{"formula": "Y₂Se₃", "sg": "No. 164", "xc": "HSE06", "calculated band gap [eV]": 1.8}
{"formula": "Cu₉AuSn₂", "sg": "No. 123", "xc": "GGA-PBEsol", "elastic constant C33 [GPa]": 185.7, "elastic constant C44 [GPa]": 70.37, "Poisson's ratio (Voigt–Reuss–Hill average)": 0.337, "longitudinal acoustic velocity (polycrystalline average) [km s⁻¹]": 4.536, "isotropic aggregate V_S [km s⁻¹]": 2.249, "Debye characteristic temperature from elastic data [K]": 315.8}
{"formula": "Fe₅Pt₃", "sg": "No. 123", "xc": "BEEF-vdW", "DOS within ~0.2 eV of E_F [states/eV per atom]": 0.963, "spin polarisation of the electronic states near the Fermi level [%]": -58.85, "maximum spin magnetic moment on a single atom [Bohr magnetons]": 2.759}
{"formula": "Ti₃Pt₄Bi₄", "sg": "No. 121", "case": "+1% biaxial strain in the (100) plane", "xc": "r²SCAN", "V/N [Å3/atom]": 23}